{"compound": "Ni3Si4 (001) surface", "space_group": "C2/m, monoclinic", "system": "13.5-Å-thick slab", "method": "r2SCAN meta-GGA", "mean NN distance [Å]": 2.280, "slab thickness between the outermost nuclei [Å]": 11.88, "separation of the closest pair of atoms [Å]": 2.208}
{"compound": "Ca3Ga2Ge2", "space_group": "Immm, orthorhombic", "method": "DFT (PBEsol)", "Debye temperature derived from elastic moduli [K]": 349.2}
{"compound": "VPd2Cu", "space_group": "P4/mmm, tetragonal", "method": "SevenNet-0 (machine-learned potential)", "K_0 [GPa]": 141}
{"compound": "Ba6O5F (010) surface", "space_group": "C2/m, monoclinic", "system": "17.4-Å-thick slab", "method": "r2SCAN+D3(BJ)", "mean density of states in a window of roughly ±0.2 eV centred on E_F [states/eV per atom]": 0.279}
{"compound": "In3PAs2 (100) surface", "space_group": "I-4m2, tetragonal", "system": "8.5-Å-thick slab", "method": "r2SCAN+rVV10", "ionization potential [eV]": 5.23}
{"compound": "BeZn4Se3Te2", "space_group": "Imm2, orthorhombic", "method": "DFT-LDA", "electron effective mass [m₀]": 0.10}
{"compound": "PdNiCu2 (11-20) surface", "space_group": "R-3m, rhombohedral", "system": "5.2-Å-thick slab", "method": "DFT (PBEsol)", "net magnetic moment μ [Bohr magnetons per atom]": 0.12}
{"compound": "NbPd2", "system": "(010) film, about 10 Å thick, with Pt for the outermost Pd", "method": "HSE12", "mean density of states in a window of roughly ±0.2 eV centred on E_F [states/eV per atom]": 0.513}
{"compound": "K2IrCl2Br4", "space_group": "C2/m, monoclinic", "method": "vdW-DF-cx", "remark": "doubtful", "mean atomic volume [Å³/atom]": 27.9}
{"compound": "Sr3CoZnO6", "space_group": "R-3c, rhombohedral", "system": "Cu(Zn), site fraction 1/4", "method": "r2SCAN meta-GGA", "remark": "doubtful: the cells may differ in a second way, such as a distortion that only some of them made, so their differences needn't come from the stated change", "substitution energy [eV]": 1.12}
{"compound": "Ag2V3S6Te (10-10) surface", "space_group": "P-62m, hexagonal", "system": "4.7-Å-thick slab", "method": "r2SCAN meta-GGA", "mean NN distance [Å]": 2.313, "slab thickness between the outermost nuclei [Å]": 3.585, "separation of the closest pair of atoms [Å]": 2.170}
{"compound": "ZnAl2Se3Te", "space_group": "P1, triclinic", "system": "V(Al)⁰ (site 2 of 2), 35-atom supercell, referenced to the pure elements", "method": "r2SCAN meta-GGA", "defect formation enthalpy ΔH_f [eV]": 4.61}
{"compound": "Co4Ni2Zn2C", "space_group": "P4/mmm, tetragonal", "method": "optPBE-vdW", "mean density of states in a window of roughly ±0.4 eV centred on E_F [states/eV per atom]": 1.022, "spin polarization near E_F [%]": -51.71, "highest spin magnetic moment among all atomic sites [Bohr magnetons]": 1.510}
{"compound": "PtSnNb2S8", "space_group": "Pm", "system": "sheet, 1 layer", "method": "PET-OMAD-S (machine-learned potential)", "remark": "doubtful: it includes the strain energy of another functional's geometry", "formation energy per atom [eV atom⁻¹]": -0.71}
{"compound": "In2HfO5", "space_group": "Cmcm, orthorhombic", "method": "r2SCAN+D3(BJ)", "formation energy per atom [eV atom⁻¹]": -2.53}
{"compound": "ordered Sn0.25Ge0.75Se2", "space_group": "C2, monoclinic", "method": "HSE06 hybrid DFT", "K_0 [GPa]": 16}